Simulation summary

Within LDA, intermetallic Hf$_{2}$MnCo$_{3}$ (space group R-3m) is found to have an orbital contribution to the magnetic moment of the most magnetic element of -0.006 Bohr magnetons, a Poisson's ratio (Voigt–Reuss–Hill average) of 0.306, a longitudinal acoustic velocity (polycrystalline average) of 5.269 km s⁻¹, a transverse wave speed c$_{T}$ in a polycrystalline solid of 2.784 km s⁻¹ and a Debye temperature (elastic) of 396.5 K.
the gadolinium molybdenum oxide Gd$_{2}$MoO$_{2}$ (space group I4/mmm) (lattice parameters set to Gd$_{2}$BiO$_{2}$ values) was studied in HSE06, where its computed VBM–CBM gap equals 0.00 eV.
Within MEAM (force field), MnFe (space group P4/nmm) is found to have an atomic volume of 12.0 Å³/atom.
Rh3CuAl4 (space group P4/mmm) was studied in r2SCAN, where its compression modulus equals 191 GPa.
the silver gold sulfide Ag$_{3}$AuS$_{2}$ (space group R32) was studied in HSE12s, where its computed VBM–CBM gap equals 2.14 eV.
the chromium palladium telluride Cr$_{2}$PdTe$_{6}$ (space group P-31m) was studied in PET-OMat-S (machine-learned potential), where its atomic volume equals 26.1 Å³/atom.
intermetallic Sc$_{2}$TiIn (space group P4/mmm) (lattice parameters set to Sc$_{2}$ZrIn values) was studied in MS0, where its density of states within about 0.2 eV of the Fermi energy equals 1.072 states/eV per atom and its mean magnitude of the group velocity on the Fermi surface equals 2.873 10⁵ m/s.
intermetallic Mo$_{5}$Re (space group C2/m) was studied in r2SCAN+rVV10, where its density of states within about 0.2 eV of the Fermi energy equals 0.717 states/eV per atom.
Within SevenNet-l3i5 (machine-learned potential), Mn2FeAl3 (space group P4/mmm) is found to have an atomic volume of 12.7 Å³/atom.
Within HSE06, the lead mercury zinc telluride PbHg$_{2}$ZnTe$_{4}$ (space group R3m) is found to have a computed minimum direct band gap of 0.841 eV.
intermetallic NbAu$_{2}$ (space group Fd-3m) was studied in r2SCAN, where its Poisson's ratio (Voigt–Reuss–Hill average) equals 0.424, its longitudinal acoustic velocity (polycrystalline average) equals 3.809 km s⁻¹, its transverse wave speed c$_{T}$ in a polycrystalline solid equals 1.380 km s⁻¹ and its Debye temperature (elastic) equals 177.7 K.
ReTe2 (space group P63/mmc) was studied in PBEsol, where its density of states within about 0.2 eV of the Fermi energy equals 0.796 states/eV per atom.
YCu2AlGa (space group I4mm) (at 5 GPa) was studied in vdW-DF2, where its atomic volume equals 17.6 Å³/atom.
InBi$_{3}$STe$_{5}$ (space group Cm) was studied in HSE06, where its CBM effective mass equals 0.18 m₀.
Within r2SCAN+D3(BJ), fcc Kr (space group Fm-3m) is found to have an atomic volume of 46.3 Å³/atom.
Within r2SCAN, intermetallic Ta$_{11}$Cr (space group Cmmm) (P = 16 GPa) is found to have an atomic volume of 16.4 Å³/atom.
Within vdW-DF3-opt1, TaMoSi$_{2}$C$_{4}$ (space group P3m1) (P = 2 GPa) is found to have an atomic volume of 11.7 Å³/atom.
TiMoAuAl5 (space group Pmm2) was studied in PET-MAD-S 1.6 (machine-learned potential), where its frequency of the lowest Γ-point optical mode (negative values denote imaginary frequencies) equals 84.33 cm^-1.
Cs3Na6SbAs2O12 (space group I222) was studied in SCAN+rVV10, where its computed minimum direct band gap equals 3.340 eV.
Within PBEsol+DMFT, the nickel phosphide NiP (space group Cmcm) is found to have a maximum PM-phase persistent d-shell moment of 0.031 Bohr magnetons, a largest unscreened (instantaneous) d-shell local moment of 1.015 Bohr magnetons and a m*/m$_{band}$ of 1.137.
Within r2SCAN+D3(BJ), Ru2CuAl6 (space group C2/c) (-1.5% uniaxial strain along [010]) is found to have an atomic volume of 16.2 Å³/atom.
Nb$_{2}$Ni$_{2}$GeSi (space group Pmc2$_{1}$) was studied in PBEsol, where its atomic volume equals 13.6 Å³/atom.
Within PBE0@PBE, the tantalum molybdenum oxide Ta$_{2}$MoO$_{8}$ (space group Cmm2) ((100)-plane biaxial strain: +1.6%) is found to have a computed VBM–CBM gap of 3.59 eV.
intermetallic PtAg (space group R-3m) ((0001)-plane biaxial strain: -0.5%) was studied in PBEsol, where its atomic volume equals 15.5 Å³/atom.